r²SCAN+rVV10 predicts that a surface Si atom (bonded to 3 Si, and to Si of the adsorbate; 0.1 Å above the adsorbate-free surface's top heavy atom) beside the adsorbed product of the step Si-H* + SiMe3(NMe2) → Si-SiMe3* + HNMe2 on 2×1-reconstructed Si(100) slab with both atoms of every dimer singly H-terminated (surface coverage 0.85 nm⁻²) (remark: the product may have lower forms) has a shortest Si-Si bond distance of 2.36 angstrom, a longest Si-Si bond distance of 2.42 angstrom and a silicon–silicon bond length to the adsorbed species of 2.37 angstrom.
r²SCAN+rVV10 predicts that a surface Si atom (bonded to 2 Si and Ge, and to F of the adsorbate; 2.9 Å below the adsorbate-free surface's top heavy atom) beside reacted ClF3 (split into Cl (on Si) and 3 × F (on Si)) on dimerized (100) surface of Si<sub>0.5</sub>Ge<sub>0.5</sub> with (2×1) periodicity and one hydrogen atom adsorbed on each dimer atom (surface coverage 0.82 nm⁻²) (remark: one random arrangement of the alloy; other products may be lower) has a shortest Si-Si bond distance of 2.32 angstrom, a longest Si-Si bond distance of 2.35 angstrom, a bonded Si–Ge distance of 2.34 angstrom and a Si–F bond length to the adsorbate of 1.65 angstrom.
r²SCAN+rVV10 gives a surface Si atom (bonded to 2 Si and 3 Ti, and to F of the adsorbate; 0.1 Å below the adsorbate-free surface's top heavy atom) beside reacted WF6 (split into F4W (on Si and Ti), F (on Si and Ti) and F (on Ti)) on TiSi<sub>2</sub>(001) (Strukturbericht C54, clean surface) (surface coverage 0.64 nm⁻²) (remark: the thin slab distorts; the surface is metastable, as it has a lower form; other products may be lower) a shortest Si-Si bond distance of 2.42 angstrom, a longest Si-Si bond distance of 2.51 angstrom, a minimum Si–Ti bond length of 2.53 angstrom, a largest bond length d(Si–Ti) of 2.77 angstrom and a Si–F bond length to the adsorbate of 1.72 angstrom.